Simulation summary

Task: estimate the r²SCAN+D4 result for the Ba-Zn-Ga compound Ba8ZnGa2 (No. 12).
Answer: D(E) averaged from about 0.4 eV below to about 0.4 eV above E_F 0.939 states/eV per atom

Task: estimate the GGA-PBEsol result for ZrTiV2N4 (R-3m).
Answer: D(E) averaged from about 0.4 eV below to about 0.4 eV above E_F 0.622 states/eV per atom